Computed values

the gas-phase dissociative ionization e⁻ + GaMe3(SMe2) → GaMe3 + Me2S⁺ + 2 e⁻ was studied in CCSD(T)//ωB97X-D3(BJ) (remark: not checked against measurements), where its thermodynamic energy threshold E_thr at 0 K equals 9.23 eV. A pair made of a substitutional Be impurity at the Ga site and a substitutional Si impurity at the Ga site in GaAs (charge 0, Cs symmetry, local vibrational mode: the 2nd highest of 6) was studied in r2SCAN, where its fractional contribution of the defect's beryllium atom to the kinetic energy of the mode equals 0.93, its normalized kinetic energy distribution (KED) weight in the mode for a neighboring As atom 2.31 Å away from the defect's Be equals 0.03 and its angle between ⟨100⟩ and the displacement of the defect Be atom equals 18 deg. The reaction AlEt3 → AlEt2* + Et* (dissociative adsorption) on bare Si(100), with buckled dimers (p(2×2)) (1.18 nm² cell) was studied in r2SCAN+rVV10 (remark: not checked against measurements), where its reactant adsorption energy (negative if bound) equals -1.46 eV, its reaction energy ΔE (separated reactants → product) equals -3.01 eV and its ΔEr (separated reactants → product) at the best site found equals -3.32 eV. The band of the rock of CH3 bonded to C (the highest in wavenumber of 3 such; one mode per cell) at the reacting site after the step AlMe2(OiPr) → AlMe(OiPr)* + Me* on clean Mo(110) (supercell cross-section 1.1 nm²) was studied in rev-vdW-DF2 (remark: such values missed their lab check in r2SCAN+rVV10; the product may have lower forms), where its harmonic vibrational wavenumber ν̃ equals 1149 cm^-1. Within harmonic transition-state theory on RPBE//rev-vdW-DF2, the reaction Hf(MeCp)(NH3)* → Hf(NH3)* + (MeCp)* on Hf/N-terminated HfN(100) (remark: the saddle has no imaginary mode on a rigid slab; DFT didn't follow the whole path) is found to have a log10(kf/s⁻¹) at 200 °C of -2.2, a log10(kf/s⁻¹) at 300 °C of 0.5, a log10(kf/s⁻¹) at 400 °C of 2.3 and a log10(k_rev/s⁻¹) at 300 °C, per site at unit coverages of 7.6. The reaction GeH3SiH3(g) + H* → SiH3* + GeH4(g) (exchange with a surface group; the two bonds swap partners) at a surface Ge atom on H-covered Ge(111) (1.25 nm² cell) was studied in r2SCAN+rVV10 (remark: not checked against measurements), where its forward reaction barrier from the adsorbed state equals 2.12 eV, its ETS − E(separated reactants) equals 1.92 eV, its reverse activation energy from the adsorbed products equals 2.33 eV and its overall energy barrier including desorption (largest rise from any state to a later one) equals 2.12 eV. Within G0W0@ωB97X-D3(BJ)//ωB97X-D3(BJ), gaseous IF3 (name: iodine trifluoride) is found to have a vertical ionization energy from occupied level 1 (counted from the HOMO, degenerate levels as one) of 11.3 eV, a vertical ionization energy from occupied level 2 (counted from the HOMO, degenerate levels as one) of 13.7 eV, a vertical ionization energy from occupied level 3 (counted from the HOMO, degenerate levels as one) of 14.6 eV, a vertical ionization energy from occupied level 4 (counted from the HOMO, degenerate levels as one) of 15.1 eV, a vertical ionization energy from occupied level 5 (counted from the HOMO, degenerate levels as one) of 15.5 eV and a vertical ionization energy from occupied level 6 (counted from the HOMO, degenerate levels as one) of 16.5 eV. Within LAK on r2SCAN geometries, Zn2SnO4 (P4122) with 12.5% Sb substitution for Sn (1.5×10²¹ cm⁻³) (periodically repeated neutral dopants, lattice constants fixed at the undoped r2SCAN values, no SOC) (remark: the same calculation in HSE06 missed its lab check) is found to have a calculated change in the gap between the host-like VBM and CBM on doping of -0.097 eV.